First-principles data

r²SCAN gives a Zn atom (neighbours O at 1.85, 1.96 and 2.03 Å; H at 1.71 Å; nearest metal Zn at 2.50 Å; 1.71 Å from the defect) at an O vacancy holding two H (charge 0; as two H on metals; the missing O was bonded to 1 In and 3 Zn; nearest metals Zn at 1.9 Å, In at 2.0 Å, Zn at 2.1 Å, Zn at 2.9 Å and Zn at 3.1 Å) in InGaZnO$_{4}$ (amorphous, low density, 4.75 g/cm³) (remark: such values missed their lab check; a learned potential made the glass) a C_Q (e²qQ/h) of ⁶⁷Zn of -24.9 MHz and a quadrupolar asymmetry of 0.12.
GGA-PBEsol predicts that vacancy-compensated La-doped Pca2₁ Hf$_{0.5}$Zr$_{0.5}$O$_{2}$, La on 6.25% of cation sites and vacancies on 1.56% of O sites (film orientation (111), biaxial strain -2%, alloy model: one Hf$_{15}$Zr$_{15}$La$_{2}$O$_{63}$ SQS, domain state: single, tensor axes: 1 = long axis, 3 = P direction from the fluorite reference) (remark: not checked against measurements) has an elastic constant C$_{44}$ of 79 GPa, an elastic constant C$_{55}$ of 75 GPa and an elastic constant C$_{66}$ of 107 GPa.
HSE gives the H interstitial in zinc-blende SiC (at the energy minimum of the migration path) (remark: not checked against measurements) a lowest eigenvalue of the elastic dipole tensor in charge state +1, with the Fermi level at the VBM (positive for lattice expansion) of -1.3 eV, an intermediate principal component of the defect elastic dipole in charge state +1, Fermi energy at the valence-band maximum, positive for a defect that expands the host of 4.1 eV and a P$_{1}$ in the +1 charge state for E$_{F}$ = E$_{v}$ (elastic dipole principal values ordered P$_{1}$ ≥ P$_{2}$ ≥ P$_{3}$, positive for dilatation of the crystal) of 5.1 eV.
ωB97M-V/SMD//B3LYP-D4 gives the second intermediate in the aqueous cleavage of the Si-N bond of Si(NH2)3-N(CH3)SiH3 (a cluster model of SiCN) by acid hydrolysis with H3O⁺ (3 further explicit waters, etchant at 1 mol/L, associative path; at this point: adduct) a Wiberg bond order (WBO) of the silicon–nitrogen bond to the leaving group of 0.69, a net atomic charge of the silicon centre from intrinsic atomic orbitals of 1.71 e, a charge of the departing N atom in the intrinsic atomic orbital basis of -1.02 e and a Wiberg bond index of the newly formed Si–O bond of 0.51.
transition-state theory on rev-vdW-DF2//r2SCAN+rVV10 predicts that (1-ethyl-1,4-cyclohexadiene)(ethylbenzene)ruthenium adsorbed on non-crystalline SiO$_{2}$ with 4.1 surface OH groups per square nanometer (lateral cell area: 1.45 nm²) (remark: not checked against measurements; one patch of a glass that a learned potential made; the reference surface relaxed to a lower form; the slab has a lower form) has an Arrhenius activation energy for molecular desorption (250 °C) of 0.99 eV, a log10 of the first-order rate constant for molecular desorption in s⁻¹ at 150 °C of 6.9, a log10 of the first-order rate constant for molecular desorption in s⁻¹ at 250 °C of 9.2, a log10 of the first-order rate constant for molecular desorption in s⁻¹ at 350 °C of 10.7 and a log10 of the first-order rate constant for molecular desorption in s⁻¹ at 450 °C of 11.8.
LAK on r2SCAN geometries predicts that a Zn atom (bonded to 4 O; 3.26 Å from the defect) at an O vacancy (charge 0; the missing O was bonded to 1 In and 2 Ga; nearest metals In at 1.5 Å, Ga at 1.7 Å, Ga at 2.8 Å, Zn at 3.2 Å and Zn at 3.3 Å) in amorphous In-Ga-Zn-O (In:Ga:Zn = 2:1:1) (remark: such values missed their lab check; a learned potential made the glass) has a C_Q (e²qQ/h) of ⁶⁷Zn of -30.9 MHz.
ωB97X-D3(BJ) predicts that gaseous TaCl2Br2⁺ (singlet, cation of: dibromodichlorotantalum) has a ZPE correction of 0.132 eV, a min. harmonic vib. freq. of 83 cm-1 and a max. harmonic vib. freq. of 478 cm-1.
RPBE gives the hcp Ru(0001) / C40 NbSi2(0001) junction (listed bottom to top, 3:1 surface-cell match, strain ≤ 1.2%, close-packed rows parallel) (remark: the same calculation in r2SCAN missed its lab check; an idealized interface; a lower structure may exist) a W$_{adh}$, NbSi$_{2}$ on Ru of 4.34 J/m2.
r2SCAN+rVV10//rev-vdW-DF2 gives Al(N(CH3)2)Br adsorbed on Al/Sc-terminated Al3Sc(111) (remark: the same calculation in rev-vdW-DF2 missed its lab check) a formation energy relative to Al(s), HBr(g), CH$_{4}$(g), NH$_{3}$(g) and H$_{2}$(g) of -0.78 eV.
HSE06-D3(BJ)//r2SCAN+rVV10 predicts that the reaction [C6H6N]* + Mo(MeCp)(CO)2(NO) → [C6H6N]Mo(MeCp)(CO)(NO)* + CO (Mo(MeCp)(CO)2(NO) = dicarbonyl(methylcyclopentadienyl)(nitrosyl)molybdenum) at a full inhibitor layer of aniline (bound by aniline + OH* → C6H6N* + H2O; 4.5 per nm²), less one molecule per cell, on amorphous Al2O3 with 7.2 OH per nm² (1.11 nm² cell) (remark: not checked against measurements; an unconfirmed saddle; one patch of a glass that a learned potential made; the slab has a lower form) has a TS energy relative to separated reactants of 1.56 eV and a transition-state energy relative to the adsorbed state of 2.24 eV.
r²SCAN predicts that copper on a nickel site at an antiphase domain boundary lying on (112) in NiAl (Pm$\bar{3}$m, cubic) (fault vector 1/2[11$\bar{1}$]) (remark: not checked against measurements) has a ΔE$_{seg}$ (site adjacent to the fault plane, nearest position, negative = segregation favored) of -0.284 eV.
rev-vdW-DF2//r2SCAN+rVV10 predicts that the reaction MoOF4 → MoOF3* + F* on non-crystalline TiO$_{2}$ with 4.1 surface OH groups per square nanometer (lateral cell area: 1.46 nm²) (remark: not checked against measurements; one patch of a glass that a learned potential made) has an energy of the adsorbed products relative to the separated reactants of -1.05 eV.
ωB97M-V//ωB97X-D3(BJ) predicts that the gas-phase dissociation SeMeBr⁻ → SeBr⁻ + CH3 (remark: not checked against measurements) has a reaction energy for dissociation at 0 K of 1.72 eV.
PBEsol on HSE06 geometries predicts that substitutional Fe on the Zr site in baddeleyite (ZrO$_{2}$) (charge -1, spin 5/2, about C1 symmetry, nucleus: O with 2 Zr at 2.03 to 2.04 Å and 1 Fe at 2.05 Å, 2.05 Å from the atom with the most spin) has an isotropic hyperfine interaction with the oxygen-17 nucleus of -10.7 MHz, a ¹⁷O anisotropic HFCC A$_{aniso}$ (A∥ = A$_{iso}$ + 2A_aniso) of -3.51 MHz, a ¹⁷O quadrupolar coupling constant C$_{Q}$ of -1.18 MHz and a local spin population from Voronoi analysis of 0.144 electrons.
harmonic transition-state theory on RPBE//rev-vdW-DF2 predicts that the reaction AlH2(Me-amd)* → AlH(Me-amd)* + H* on Al/Ir-terminated IrAl(110) (Me-amd: N,N'-dimethylacetamidinate) (remark: a bond is so stretched that an adsorbate may be little more than its pieces) has a 200 °C forward rate constant, log10(k/s⁻¹) of 12.1, a 300 °C forward rate constant, log10(k/s⁻¹) of 12.3, a 400 °C forward rate constant, log10(k/s⁻¹) of 12.5 and a lg(k$_{rev}$/s⁻¹) at 300 °C, site-normalised, unit coverages of 10.3.
r²SCAN gives an O atom (bonded to 4 In; 3.94 Å from the defect) at an O vacancy (charge 0; the missing O was bonded to 1 In and 2 Ga; nearest metals Ga at 1.5 Å, In at 1.9 Å, Ga at 2.4 Å, Ga at 2.7 Å and Ga at 3.5 Å) in amorphous In-Ga oxide (In:Ga = 3:1) (remark: such values missed their lab check; a learned potential made the glass) a ¹⁷O quadrupolar coupling constant C_Q of 3.43 MHz and a quadrupolar asymmetry of 0.50.